First-principles data

We ran HSEsol on the (001) surface of PbCdOCl2 (P21/c) (8.9 Å film) and found that its theoretical smallest direct gap is 3.629 eV.

When an ultrathin sheet of AlInCl6 (C2) (3 layers) is calculated with r²SCAN+rVV10, the theoretical smallest direct gap is 4.586 eV.